First-principles data

Within DFT (LDA), L12 Ni3Si (+3.6% shear strain between [110] and [001]) is found to have an electronic DOS in a window of about ±0.2 eV centered on the Fermi energy of 0.520 states/eV per atom, an average Fermi velocity of 1.555 10⁵ m/s, a strain-induced change in total energy of 6.311 meV/atom and a σ_shear of 5.554 GPa.
Within DFT (r2SCAN), Ti6In2C [Fm-3m, #225] is found to have a total magnetic moment per atom of 0.6 μ_B/atom.